We ran AM05 on CsK3Ag4O4 (Imm2) (remark: doubtful: it includes the strain energy of another functional's geometry) and found that its ΔH_mix relative to CsAgO (I4/mmm) and KAgO (I4/mmm) is 15.87 meV per atom.